Computed values

We ran transition-state theory on rev-vdW-DF2//r²SCAN+rVV10 on tetrakis(dimethylamido)hafnium adsorbed on a full inhibitor layer of CF3COOH (bound by CF3COOH → C2OF3* + O* + ½ H2; 3.4 per nm²) on bare (110) face of tungsten (in-plane cell area 1.48 nm², pressure of the gas 10 Pa) (remark: not checked against measurements; the adsorbed precursor is ionized, so this holds only at about one per cell; with estimated vibrations) and found that its lg θ_eq for molecular adsorption at 250 °C, with no reactions considered is -5.5.
When the gas-phase ion-pair formation e⁻ + [LiH]2 → LiH⁺ (as loosely held pieces) + LiH⁻ + e⁻ is calculated with r²SCAN-D4//ωB97X-D3(BJ) (remark: not checked against measurements), the thermodynamic energy threshold E_thr at 0 K is 9.13 eV.
We ran ωB97M-V//ωB97X-D3(BJ) on gaseous InCl2Br (name: bromodichloroindium) (remark: not checked against measurements) and found that its vertical ionization energy is 11.12 eV, its adiabatic ionization energy is 10.59 eV, its vertical electron affinity (VEA) is 1.12 eV, its adiabatic electron affinity EA_ad is 2.43 eV and its negative-ion vertical detachment energy is 3.44 eV.
When a Si atom (bonded to 3 H and N) of intact adsorbed trisilylamine on adsorbate-free Cu (111) facet (at a coverage of 1.14/nm²) is calculated with r²SCAN on r²SCAN+rVV10 geometries, the net Bader charge of the silicon atom in the ground state is 2.71 e, the Bader charge on Si in the core-hole state, including the charge of the hole is 1.92 e and the ΔN_Bader of the adsorbate (core-hole state minus ground state, overestimates charge transfer) is 0.68.
We ran r²SCAN-D4//ωB97X-D3(BJ) on the gas-phase dissociation GeCl3(NMe2) → GeCl3 + NMe2 (remark: not checked against measurements) and found that its 0 K bond dissociation energy is 2.75 eV.
When gaseous PH(SH) (name: hydrido(sulfanyl)phosphorus) is calculated with ωB97M-V//ωB97X-D3(BJ) (remark: not checked against measurements), the adiabatic ionization energy is 8.04 eV.
We ran PBE0-D3(BJ) on the gas-phase reaction GaH2I → GaHI + H (remark: not checked against measurements) and found that its bond dissociation energy at 298 K (as an enthalpy) is 306.7 kJ mol⁻¹ and its entropy of reaction, ΔS_rxn (T = 298 K, P = 1 bar) is 121 J/(mol K).
We ran r²SCAN on HSE06 geometries on a N-for-O substitution in ZnGaInO₄ [P2/m] (Ga and Zn ordered in rows, charge 0, spin 1/2, on the O site with 2 Ga and 2 Zn at a mean 2.03 Å, about Cs symmetry, nucleus: Ga with 4 O at 1.87 to 2.20 Å and 1 N at 1.92 Å, 1.92 Å from the atom with the most spin, mean of 2 alike) (remark: the sign means little, as η is near 1) and found that its e²qQ/h for ⁶⁹Ga is 19.1 MHz.
When rock-salt-structured MgO with Mg-site Be substitution (1 in 16 f.u.) (coherently strained (001) film, biaxial ε_∥ = 0%, R3m symmetry) is calculated with DFT (PBEsol) (remark: not checked against measurements), the strain energy E_strain relative to the zero-stress cell is 0.0 meV per formula unit and the mean of the two in-plane principal stresses (tension taken as positive) is 0.0 GPa.
When the loss of one H atom from adsorbed CH₂NC to the Mo(111) surface, leaving CHNC* and H* is calculated with rev-vdW-DF2 (remark: not checked against measurements), the reaction energy with each species adsorbed separately is -0.32 eV.
When a vacancy of C next to a vacancy of C in C [Fd-3m] (charge 0, spin 1, about C2 symmetry, nucleus: C with 4 C at 1.54 to 1.55 Å, 4.44 Å from the atom with the most spin, mean of 2 alike) is calculated with PBEsol on HSE06 geometries (remark: the ground state is unsure; may be spin-contaminated), the ¹³C isotropic hyperfine parameter a_iso is 6.66 MHz, the dipolar ¹³C hyperfine coupling constant T (A∥ = a_iso + 2T) is 0.91 MHz and the Voronoi spin population of the atom is 0.015 electrons.
When the F interstitial in monoclinic HfO₂ [P2₁/c] (net charge -1 e) is calculated with DFT (r2SCAN), the Hf Bader charge (one atom, 2.1 Å from the defect center) is 2.67 e, the average net Bader charge of 2 oxygen atoms at a distance of 2.3 Å from the defect centre is -1.27 e, the Hf Bader charge (one atom, 2.3 Å from the defect center) is 2.66 e, the average net Bader charge of 2 oxygen atoms at a distance of 2.4 Å from the defect centre is -1.31 e, the Hf Bader charge (one atom, 2.5 Å from the defect center) is 2.67 e and the O Bader charge (one atom, 2.5 Å from the defect center) is -1.35 e.